With HSE, we obtain for Ti3Ru2Ga (space group P4/mmm) (on the lattice of Ti3Fe2Ga) a near-Fermi-level density of states (DOS, window half-width ≈ 0.2 eV) of 0.256 states/eV per atom.
With r²SCAN, we obtain for LaNi3Zn2 (space group P6/mmm) a near-Fermi-level density of states (DOS, window half-width ≈ 0.2 eV) of 0.477 states/eV per atom, a polarization-averaged intraband plasma energy of 4.458 eV, an intraband plasma frequency ωp (E ∥ ab) of 3.433 eV, an ωp ∥ c of 6.005 eV, a ρ × λ (directional average) of 13.24 10⁻¹⁶ Ω m² and a basal-plane resistivity scaling figure of merit (ρ0λ) of 18.61 10⁻¹⁶ Ω m².
Calculations on S2Se2TiW (space group P-6m2) with LDA yield a near-Fermi-level density of states (DOS, window half-width ≈ 0.2 eV) of 0.215 states/eV per atom.
Calculations on Lu2PdAg (space group P4/mmm) with LDA+U (remark: doubtful) yield a near-Fermi-level density of states (DOS, window half-width ≈ 0.2 eV) of 0.571 states/eV per atom and a mean carrier speed at the Fermi energy of 6.547 10⁵ m/s.
With GGA-PBEsol, we obtain for In5N2P2As (space group R3m) (+1.6% biaxial strain in the (0001) plane) a near-Fermi-level density of states (DOS, window half-width ≈ 0.2 eV) of 0.086 states/eV per atom, a strain energy per atom of 4.740 meV/atom and an avg. in-plane stress (+ = tension) of 2.111 GPa.
With HISS, we obtain for Al3Ga2Hf (space group P-4m2) a near-Fermi-level density of states (DOS, window half-width ≈ 0.2 eV) of 0.226 states/eV per atom.
Calculations on CuPd2Sc (space group P4/mmm) with HSE12s yield a near-Fermi-level density of states (DOS, window half-width ≈ 0.2 eV) of 0.292 states/eV per atom.
With GGA-PBEsol, we obtain for PdSiTa (space group P-62m) (cell parameters taken from ZrPdSi) a near-Fermi-level density of states (DOS, window half-width ≈ 0.2 eV) of 0.838 states/eV per atom.